When the elementary step Rh(cyclo[C(CHCH3)CHCHCHCH])(ads) → Rh(ads) + cyclo[C(CHCH3)CHCHCHCH](ads) on the Rh(100) surface is calculated with harmonic transition-state theory on r2SCAN+rVV10//rev-vdW-DF2 (remark: the same calculation in rev-vdW-DF2 missed its lab check on barriers; DFT didn't follow the whole path), the log10 of the site-normalized backward rate constant in s⁻¹ at unit coverages, 300 °C is 6.2.

When the Pt(001)/P4mm-PbTiO3(001)/Pt(001) junction in short circuit (17 cation planes thick, ending in TiO2, fcc Pt strained to fit the film, abrupt single-domain model, with Al in place of all the outermost cations at its top interface, polarized toward the top interface, reached by spontaneous reversal from the opposite polarity, planes counted from the interface that the polarization points away from) is calculated with r2SCAN+rVV10 (remark: not checked against measurements), the plane-resolved DOS at E = E_F in cation plane no. 1 is 0.056 per eV per cation, the plane-resolved DOS at E = E_F in cation plane no. 2 is 0.0036 per eV per cation, the plane-resolved DOS at E = E_F in cation plane no. 3 is 0.0019 per eV per cation, the plane-resolved DOS at E = E_F in cation plane no. 4 is 9e-05 per eV per cation, the plane-resolved DOS at E = E_F in cation plane no. 5 is 6.3e-05 per eV per cation and the plane-resolved DOS at E = E_F in cation plane no. 6 is 3.5e-06 per eV per cation.

We ran LDA on rescaled PBEsol geometries on the step along [-111] on the (211) surface of W (Im-3m) (unreconstructed, one layer high, from the vicinal (523) surface with terraces 11.2 Å wide) (remark: rough, as it depends on the slab's thickness; such dipoles came out smaller than the few measured ones) and found that its step dipole moment per repeat unit (positive when it reduces the work function) is -0.034 D.

When an In atom (bonded to 5 O; 2.54 Å from the defect) at interstitial H (charge -1; as a hydroxyl; nearest metals Ga at 2.5 Å, In at 2.5 Å, In at 2.7 Å, In at 2.7 Å and In at 2.8 Å) in non-crystalline In-Ga oxide of metal composition In:Ga = 1:1 is calculated with LAK on r2SCAN geometries (remark: such values missed their lab check, which had only other elements; a learned potential made the glass; it may ionize in a larger cell; metals trap two of the electrons, and in HSE06 such forms are almost never as stable as charge +1; includes a lasting rearrangement of the glass), the quadrupole coupling constant C_Q of ¹¹⁵In is 197 MHz.

We ran r2SCAN+rVV10 on rev-vdW-DF2 geometries on an ordered monolayer of the carboxylic acid C7HF5O2 (R-COOH → RCOO* + ½ H2, R = pentafluorophenyl) on bare Al(111) substrate (4.15 molecules per nm², 2 per cell) (remark: not checked against measurements; a thicker slab binds a little more weakly) and found that its energy of reaction per attached molecule starting from the unfunctionalised substrate and the gas (negative if downhill) is -2.40 eV.

We ran HSE06-D3(BJ)//r2SCAN+rVV10 on the reaction O-H* + Ti(NMe2)4 → O-Ti(NMe2)3* + HNMe2 (first ligand exchange) on Si(100)-2×1 saturated with coadsorbed OH and H (one pair per dimer, all OH on one side of the row) (1.18 nm² cell) (remark: not checked against measurements) and found that its pre-reaction adsorption energy (negative = energetically favorable) is -0.94 eV, its energy of reaction ΔE_r (reactants and products both separated) is -1.54 eV, its final-state energy with the by-product desorbed, referenced to the isolated reactants (best site found) is -1.65 eV, its reaction energy ΔE from non-interacting reactants to adsorbed products, desorption not included is -2.03 eV and its volatile by-product desorption energy is 0.49 eV.

We ran a collision-limit estimate on ωB97M-V//PBE0-D3(BJ) on the gas-phase reaction [IrCl(CO)2]2 → 2 IrCl(CO)2 (remark: not checked against measurements) and found that its log10 of an upper bound on the high-pressure rate constant in s⁻¹ at 200 °C is -7.5, its log10 of an upper bound on the high-pressure rate constant in s⁻¹ at 300 °C is -2.8 and its log10 of an upper bound on the high-pressure rate constant in s⁻¹ at 400 °C is 0.5.

When the aqueous cleavage of the In-Sb bond of In(OH)2(H2O)-SbH2 (a cluster model of InSb) by HBr (3 further explicit waters, etchant at 1 mol/L, its parts already together, a path on which the metal first binds the new group) is calculated with ωB97M-V/SMD//B3LYP-D4 (remark: this method missed its lab check; includes the metal's uptake of water; the metal may hold too few waters), the Gibbs free energy of the reactant complex relative to the separated reactants at 25 °C is -60.1 kJ/mol, the relative free energy ΔG of IM1 at 25 °C (bond still intact, new ligand other than water at the metal centre, separated reactants taken as zero) is -73.9 kJ/mol, the Gibbs free energy of the second transition state (H transfer) relative to the separated reactants at 25 °C is 59.2 kJ/mol, the ΔG(IM2) relative to isolated reactants (bond unbroken, new metal-bound group other than H₂O, T = 25 °C) is -0.3 kJ/mol, the Gibbs free energy of TS3 (In-Sb bond cleavage) relative to the separated reactants at 25 °C is 17.6 kJ/mol and the free energy of the product complex with respect to the isolated reactants at 25 °C is -14.2 kJ/mol.

When the first transition state in the aqueous cleavage of the Si-O bond of Si(SiH3)3-OH (a cluster model of silicon) by water (3 further explicit waters, in pure water, associative path; at this point: Si-O forms and H transfer) is calculated with ωB97M-V/SMD//B3LYP-D4, the Wiberg bond order (WBO) of the silicon–oxygen bond to the leaving group is 0.51, the q_IAO(central Si) is 0.71 e, the IAO-derived partial atomic charge on the O being displaced is -0.91 e and the Wiberg index of the developing Si···O bond is 0.52.

When S diffusion along the coherent interface of Ir(111) with Ru(0001) (matched at 1:1 surface cells, rotated by 0°, Ru strained by 0.5% and 0.5%) is calculated with DFT-PBEsol (remark: the same calculation in r2SCAN missed its lab check; an idealized interface), the activation energy Q for diffusion parallel to [-101], incl. any defect formation is 3.07 eV, the activation energy Q for diffusion parallel to [1-21], incl. any defect formation is 3.07 eV, the activation energy in the easiest direction minus the bulk value is 0.05 eV and the Q_gb,min − Q_bulk + E_seg is -0.19 eV.

When the gas-phase insertion MoCp2Cl2 + SiF2 → Mo(SiClF2)Cp2Cl is calculated with r2SCAN-D4//ωB97X-D3(BJ) (remark: the same calculation in ωB97M-V missed its lab check on transition metals' reaction enthalpies), the Δ_rH(298 K) is -267.5 kJ/mol.

We ran r2SCAN+rVV10 on the reaction Sn-O + NH3 → Sn-NH2 + H-O of one molecule with one Sn-O bond in SnO2 in the amorphous state (at one 2.05 Å bond picked for a low transition state, with the attacked Sn bonded to 5 O, and the leaving O to 3 Sn at angles of 106° and 126° to the bond) (remark: this method missed its lab check on reaction energies; a learned potential made the glass; other bonds change too; the search is unsure in glasses with a metal; the attacked bond doesn't fully break) and found that its reaction free energy ΔG (T = 25 °C, p = 1 bar for each gas) is 0.42 eV, its reaction free energy ΔG (T = 400 °C, p = 1 bar for each gas) is 1.08 eV and its reaction free energy ΔG (T = 900 °C, p = 1 bar for each gas) is 1.92 eV.

We ran r2SCAN molecular dynamics on one impact of a neutral 50 eV Ar atom on freestanding graphene (incident at 75° from the normal, on a line that passes 1.77 Å from C at the top and 1.39 Å from C at the top, slab at 0 K) (remark: one trajectory, not a mean) and found that its final E_k(remaining atoms) at t = 177 fs is 2.54 eV, its final ΔE_pot (t = 177 fs) is 1.44 eV and its cumulative energy removed by heat-bath damping at the end of the run (t = 177 fs) is 0.50 eV.

When a defect pair of Al substituting for Si and interstitial H in hafnium silicate (No. 141) (charge +1, spin 1/2, about C1 symmetry, nucleus: Si with 4 O at 1.62 to 1.63 Å, 3.43 Å from the atom with the most spin) is calculated with DD-PBE0 on HSE06 geometries, the net spin within the atom's Voronoi cell is -0.001 electrons.

We ran RPBE//rev-vdW-DF2 on the reaction N2H4* → NH2NH* + H* on Ru(0001) precovered with 1.3 hfac per nm² (1.59 nm² cell, hfac: hexafluoroacetylacetonate) (remark: not checked against measurements) and found that its reaction energy for separately adsorbed reactants and products is -0.35 eV.

When V_O near the SiO2/Si(001) interface, model 3 (0.9 Å into the Si from interface 1, total charge 0, reaction: Si-Si + H2O → Si-OH + H-Si) is calculated with HISS (remark: one path at one site in one model; the bonds that change differ from those named; the reactants have a lower arrangement; not checked against measurements), the forward energy barrier is 0.30 eV and the reaction energy, ΔE is -1.31 eV.

When (Ca, Zr) co-doped layered hexagonal AlN with 8.33% Ca and 8.33% Zr on the cation sites, layers held flat (clamped to the wurtzite phase's (0001) plane at -3% biaxial strain, one quasi-random Al40Ca4Zr4N48 cell) is calculated with DFT-PBEsol (remark: not checked against measurements), the relative energy (wurtzite film = 0) is 544.3 meV per formula unit.

We ran LAK on r2SCAN geometries on a Zn atom (bonded to 3 O and 1 H; to 4 O without the defect; 1.67 Å from the defect) at interstitial H (charge -1; as H on metal; nearest metals Zn at 1.6 Å, Zn at 1.7 Å, Ga at 2.8 Å, Ga at 3.3 Å and Zn at 3.4 Å) in non-crystalline Ga-Zn oxide of metal composition Ga:Zn = 1:1 (remark: such values missed their lab check; a learned potential made the glass; usually not the lowest form at this charge; includes a lasting rearrangement of the glass; the sign means little, as η is near 1) and found that its C_Q (e²qQ/h) of ⁶⁷Zn is 20.8 MHz.

We ran HSE06 ΔSCF on r2SCAN+rVV10 geometries on an O atom (bonded to Mo, and to La of the surface) of intact adsorbed MoO2Cl2 on hydroxyl-terminated hexagonal La2O3(0001) with a surface OH density of 10.0 nm⁻² (coverage 0.83 per nm²) (remark: its lab check passed, but had no case like this; one of several forms of this termination; the surface is metastable, as it has a lower form; partly dissociated, with a bond stretched by over 18%; a bond of the surface opens; a little less sure, as it converged slowly) and found that its O 1s core ionization energy (relative to the vacuum level of the surface with no adsorbate, calibrated using one experimental peak) is 534.23 eV.

When Mo-on-Mo(111) thermal ALD (Mo(C5H5)2H2 → O3 → H2) (doses: 10 Pa for 2 s then 100 Pa for 10 s then 100 Pa for 10 s, with 5 s purges) is calculated with a mean-field microkinetic model on RPBE//rev-vdW-DF2 (worse than guessing on published processes) (remark: this model missed its lab check; the precursor already loosens a ligand as it lands; the model has no sink for the precursor's carbon, so any that stays limits growth; saturation is unsure, as dense layers rebuild the surface; near this end, the outcome rests on a by-product's vapour pressure, which is very unsure; near this end, the cycles swing, perhaps falsely, and their mean is taken), the bottom of the ALD process temperature window, scan of 50–400 °C is 325 °C.

When interstitial W in amorphous Al3O3N (charge +3, Fermi level at mid-gap, mean over cells' lowest sites) is calculated with DD-PBE0 on r2SCAN geometries (remark: not checked against measurements; a learned potential made the glass), the solution energy relative to an isolated W atom is -4.50 eV.

When an Al atom (bonded to 3 Cl, and to O of the surface) of intact adsorbed AlCl3 on α-quartz SiO2(10-10) bearing 7.6 vicinal Si-OH per nm² (coverage 0.76 per nm²) is calculated with PBEsol ΔSCF on r2SCAN+rVV10 geometries (remark: its lab check passed, but had no case like this; its calibration, in a metal, may not carry over), the Al 2p3/2 core ionization energy (relative to the vacuum level of the surface with no adsorbate, calibrated using one experimental peak) is 80.74 eV.

When a defect pair of Si substituting for As and interstitial Li in zinc-blende gallium arsenide (charge 0, atom: Li with 1 Si at 2.46 Å, 3 As at 2.52 Å and 6 Ga at 2.80 to 2.91 Å, part of the defect) is calculated with DFT-r2SCAN, the ground-state Bader charge of Li is 0.84 e.

When a defect pair of B substituting for Mg and Ga substituting for Mg in rock-salt magnesium oxide (charge +1, spin 1/2, about Cs symmetry, nucleus: O with 5 Mg at 1.97 to 2.05 Å, 2.76 Å from the atom with the most spin) is calculated with DFT-HSE06 (remark: this charge is never the stable one), the ¹⁷O hyperfine coupling (A_xx + A_yy + A_zz)/3 is -41.2 MHz, the anisotropic ¹⁷O hyperfine coupling constant b (A∥ = a + 2b) is -4.55 MHz, the ¹⁷O NQCC is 1.58 MHz, the asymmetry parameter of the electric-field-gradient (EFG) tensor is 0.16, the net spin within the atom's Voronoi cell is 0.041 electrons and the s-projected spin magnetization within the atom's PAW sphere is 0.005 electrons.

When the gas-phase ligand exchange SiHCl3 + In(CH3)3 → SiHCl2CH3 + In(CH3)2Cl is calculated with ωB97M-V//ωB97X-D3(BJ) (remark: not checked against measurements), the Δ_rH(298 K) is -82.7 kJ/mol, the Gibbs free energy change for the reaction at 100 °C and 1 bar is -82.4 kJ/mol, the Gibbs free energy change for the reaction at 200 °C and 1 bar is -82.6 kJ/mol, the Gibbs free energy change for the reaction at 300 °C and 1 bar is -82.9 kJ/mol and the Gibbs free energy change for the reaction at 400 °C and 1 bar is -83.1 kJ/mol.

When the gas-phase ligand exchange TiH(N(CH3)2)2Cl + SiH4 → TiH2(N(CH3)2)2 + SiH3Cl is calculated with PW6B95-D3(BJ) on a saddle from the learned potential OrbMol-v2 (remark: not checked against measurements; DFT didn't confirm this saddle), the TS electronic energy relative to the isolated reactants (singlet surface, step 2 of 2) is 98.1 kJ/mol.

We ran r2SCAN molecular dynamics on the recoil ejection of Ti from the surface of initially bare TiN(100), with N replaced by O at 11.2 per nm² (kick along the outward normal to the Ti atom, which has 5 Ti-O bonds to the surface and lies 0.88 Å below the highest atom, 0.71 nm² cell at 0 K, one trajectory after a recoil of 5.955 eV) and found that its height gained by the titanium atom after 10.56 fs is 0.50 Å, its height gained by the titanium atom after 22.78 fs is 1.04 Å, its height gained by the titanium atom after 36.54 fs is 1.57 Å, its height gained by the titanium atom after 49.93 fs is 2.01 Å, its height gained by the titanium atom after 69.58 fs is 2.55 Å and its height gained by the titanium atom after 92.04 fs is 3.05 Å.

We ran DFT-HSE06 on interstitial F in Zn2SnO4 (P4122) (remark: a lower state may be missing; this method missed its lab check) and found that its lowest thermodynamically stable charge state is -1 e.

When a Ga vacancy near the interface of Al2SiO5 on GaN(0001) (6.1 Å into the GaN from interface 1, the Ga face, (0001), of GaN against Al2SiO5, at a site bonded to 4 N, Fermi level at the VBM of GaN, against α-Ga) is calculated with DFT-r2SCAN (remark: one site in one model; the defect moves or rebonds away from this site; not checked against measurements), the formation energy for a defect charge of +2 is 7.41 eV.

We ran harmonic transition-state theory on RPBE//rev-vdW-DF2 on CCH2CCHCHCC(a) → CCHCHCC(a) + CH2C(a) on the iridium (100) surface (remark: the barrier may be too low, as DFT didn't follow the whole path) and found that its log₁₀ of the forward rate constant k_f (s⁻¹) at 200 °C is 2.9, its log₁₀ of the forward rate constant k_f (s⁻¹) at 300 °C is 4.9, its log₁₀ of the forward rate constant k_f (s⁻¹) at 400 °C is 6.2 and its log10 of the site-normalized backward rate constant in s⁻¹ at unit coverages, 300 °C is 5.2.

When the reaction ScCp2Cl* → ScCpCl* + (Cp)* on Al/Sc-terminated Al3Sc(111) precovered with 5.4 C2H5 per nm² (2.03 nm² cell) is calculated with RPBE//rev-vdW-DF2 (remark: the layer rearranges into a higher form than its reference, and a lower one may exist; DFT didn't follow the whole path), the transition-state energy referenced to the vapour-phase reactant is 4.18 eV.

We ran DFT-HSE06 on a defect pair of Al substituting for Si and B substituting for Si in disilicon dinitride oxide (No. 36) (charge -1, spin 1/2, about C1 symmetry, nucleus: Si with 1 O at 1.61 Å and 3 N at 1.74 Å, 4.0 Å from the atom with the most spin) and found that its net spin within the atom's Voronoi cell is 0.002 electrons, its s-projected spin magnetization within the atom's PAW sphere is 0.001 electrons, its integrated p spin density inside the atomic PAW sphere is 0.002 electrons and its d contribution to the site's PAW-sphere spin magnetisation is 0.001 electrons.